Simulation summary

Task: estimate the r2SCAN+rVV10 on r2SCAN geometries result for cleavage through a sheet of Al on Cu sites in the (111) plane of Cu in Fm-3m (4.52 Al per nm² or 1 per 4 primitive cells of the plane, neutral cell, cut between atomic planes 2.06 Å apart) (remark: the same calculation in r2SCAN missed its lab check).
Answer: change in relaxed cleavage energy per aluminum atom (energy of segregation from the crystal to the cleaved surface, negative means embrittlement) -0.29 eV and relative change in relaxed W$_{sep}$ vs. the pure crystal -5.7 %

Task: estimate the PBEsol on rescaled r2SCAN geometries result for cleavage through a sheet of Al on Rh sites in the (111) plane of Rh in Fm-3m (4.0 Al per nm² or 1 per 4 primitive cells of the plane, neutral cell, cut between atomic planes 2.19 Å apart) (remark: the same calculation in r2SCAN missed its lab check).
Answer: change in relaxed cleavage energy per aluminum atom (energy of segregation from the crystal to the cleaved surface, negative means embrittlement) -0.17 eV and relative change in relaxed W$_{sep}$ vs. the pure crystal -2.3 %